At the detailed balance with unit sticking on rev-vdW-DF2 level, chd adsorbed on Si/Ti-terminated C54-TiSi2(131) (axes a < b < c) (chd: 1,3-cyclohexadiene) (remark: this method missed its lab check on binding energies) shows a desorption rate constant at 200 °C, log10(k/s⁻¹) of -1.1, a desorption rate constant at 300 °C, log10(k/s⁻¹) of 2.2 and a desorption rate constant at 400 °C, log10(k/s⁻¹) of 4.4.